First-principles data

## orthorhombic zinc germanium nitride
r2SCAN+SOC results
remark: doubtful: it includes the strain energy of another functional's geometry
formation energy from the elements: -0.33 eV/atom

## cubic CaTiO3 (space group Pm-3m), started as Pm-3m
SevenNet-l3i5 (machine-learned potential) results
formation energy from the elements: -3.08 eV/atom
observed: CaTiO3 (Pnma): formation enthalpy = -1660.6 kJ/mol (298 K)

## PbSnNF (space group Amm2)
LDA results
formation energy from the elements: -0.59 eV/atom

## MoSiC₂ (space group P6₃mc, No. 186)
r2SCAN results
remark: doubtful: it includes the strain energy of another functional's geometry
formation energy from the elements: 0.23 eV/atom

## Mo₂S₂SeTe (space group Pm, No. 6)
PET-OMat-S (machine-learned potential) results
remark: doubtful: it includes the strain energy of another functional's geometry
formation energy from the elements: -0.64 eV/atom

## ScAuGe (space group P4₂22, No. 93)
PET-OMat-S (machine-learned potential) results
formation energy from the elements: -0.34 eV/atom

## L12-ordered Au₃Ag
WC results
formation energy from the elements: -0.05 eV/atom

## CaCdSi₂O₆ (space group C2/c, No. 15)
PBE+D3(BJ) results
formation energy from the elements: -2.66 eV/atom

## Hf₂TiVO₈ (space group P2, No. 3)
PBEsol results
formation energy from the elements: -3.17 eV/atom

## Hf2ZrTiO8 (space group Pmm2)
PBE results
formation energy from the elements: -3.31 eV/atom

## AgIn₂ (space group I4/mcm, No. 140)
PBEsol results
remark: doubtful: it includes the strain energy of another functional's geometry
formation energy from the elements: 0.09 eV/atom

## NbW₃S₇Se (space group P3m1, No. 156)
rev-vdW-DF2 results
formation energy from the elements: -0.96 eV/atom

## wurtzite silicon carbide, initially wurtzite
WC results
formation energy from the elements: -0.25 eV/atom
observed: SiC (cubic, beta, F-43m): formation enthalpy = -65.3 kJ/mol, or -0.338 eV/atom (298.15 K)

## CoPt₂Fe (space group P4/mmm, No. 123)
PBE results
formation energy from the elements: -0.19 eV/atom

## Zr₅Nb₂N₇ (space group C2/m, No. 12)
r2SCAN results
formation energy from the elements: -1.72 eV/atom

## LaFeAl₂O₆ (space group R32, No. 155)
PBE results
remark: not the ground state
formation energy from the elements: -2.56 eV/atom

## CoNiCu₂ (space group P4mm, No. 99)
SevenNet-l3i5 (machine-learned potential) results
formation energy from the elements: 0.02 eV/atom

## WNbC₂ (space group R3̄m, No. 166)
PBE results
formation energy from the elements: -0.22 eV/atom

## Ca₂BiTaO₆ (space group P4/mmm, No. 123)
r2SCAN results
formation energy from the elements: -2.36 eV/atom

## InGaO₃ II
PW91 results
formation energy from the elements: -1.73 eV/atom

## TaNbC2 (space group P-6m2)
r2SCAN+SOC results
remark: doubtful: it includes the strain energy of another functional's geometry
formation energy from the elements: -0.58 eV/atom

## Fe₂Co₄InSi (space group R3̄m, No. 166)
PBEsol results
formation energy from the elements: -0.18 eV/atom

## AlBNAs (space group P6̄m2, No. 187)
PBE+D3 results
formation energy from the elements: -0.23 eV/atom

## Ga₃AsSb₂ (space group P3m1, No. 156)
BLYP+D3 results
formation energy from the elements: -0.28 eV/atom